Crystal; Symmetry; Case; Theory; Result
SnHg2SeTe2; #164; -; LDA; volume 26.0 Å³ per atom
NiI2; -; 2D form; PBE; "hole mass (harmonic mean over directions) 0.533 m_e; largest spin moment on one atom 1.267 μB"